Cd2GeAs4 (space group Pnma), Mn substituting for Ge, 1 in 4
functional: GGA-PBEsol
remark: doubtful: the moment doesn't fit the electron count, so bands are partly filled on this k-mesh
net magnetic moment of the simulation cell (spin only): 3.653 Bohr magnetons
largest local magnetic moment (spin contribution): 3.250 Bohr magnetons

Ba2LaRuO6 (space group R-3), Se substituting for Ru, 1 in 4
functional: r2SCAN+rVV10
remark: not the ground state
net magnetic moment of the simulation cell (spin only): 8 Bohr magnetons
largest local magnetic moment (spin contribution): 1.643 Bohr magnetons

trigonal K$_2$GeF$_6$, neutral F vacancy, 27-atom host supercell
functional: vdW-DF-cx
net magnetic moment of the simulation cell (spin only): 1 Bohr magnetons

ilmenite TiNiO$_3$ (space group R$\bar{3}$, No. 148), Te atom occupying a Ti lattice site, substituted fraction x = 1/8
functional: GGA-PBEsol
remark: not the ground state
net magnetic moment of the simulation cell (spin only): 16 Bohr magnetons
largest local magnetic moment (spin contribution): 1.506 Bohr magnetons

BiGaO3 (space group P-1), neutral Bi vacancy, 30-atom cell
functional: r²SCAN
net magnetic moment of the simulation cell (spin only): 3 Bohr magnetons
largest local magnetic moment (spin contribution): 0.811 Bohr magnetons

Na$_5$HCl$_4$ (space group I4/mmm, No. 139), neutral F interstitial, 30-atom host supercell
functional: r²SCAN
remark: doubtful
net magnetic moment of the simulation cell (spin only): 1 Bohr magnetons
largest local magnetic moment (spin contribution): 0.291 Bohr magnetons

rock-salt MgSe (space group Fm$\bar{3}$m, No. 225), Bi atom occupying a Se lattice site, substituted fraction x = 1/27
functional: mBEEF
net magnetic moment of the simulation cell (spin only): 0.999 Bohr magnetons
largest local magnetic moment (spin contribution): 0.303 Bohr magnetons

2H-BaNiO3 (space group P63/mmc), Br substituting for O, 2.78% Br
functional: GGA-PBEsol
net magnetic moment of the simulation cell (spin only): 1 Bohr magnetons
largest local magnetic moment (spin contribution): 0.307 Bohr magnetons

Al$_2$Ga$_5$P$_3$Sb$_4$ (space group Cm, No. 8), Ge atom occupying a Ga lattice site (site 3 of 5), substituted fraction x = 1/15
functional: r2SCAN+D3(BJ)-ATM
remark: doubtful
net magnetic moment of the simulation cell (spin only): 0.375 Bohr magnetons
largest local magnetic moment (spin contribution): 0.046 Bohr magnetons

Al$_2$SrTe$_4$ (space group Cccm, No. 66), Sb atom occupying a Te lattice site (site 2 of 2), substituted fraction x = 1/24
functional: r2SCAN+rVV10
net magnetic moment of the simulation cell (spin only): 1 Bohr magnetons
largest local magnetic moment (spin contribution): 0.314 Bohr magnetons

InGaZnO4 (space group R3m), Fe substituting for Ga, 1 in 7
functional: r2SCAN+rVV10
net magnetic moment of the simulation cell (spin only): 5 Bohr magnetons
largest local magnetic moment (spin contribution): 3.946 Bohr magnetons

Mg2Ac4Ni2O11N (space group P4/mmm), middle pair
functional: r2SCAN+rVV10
net magnetic moment of the simulation cell (spin only): 2 Bohr magnetons
largest local magnetic moment (spin contribution): 0.591 Bohr magnetons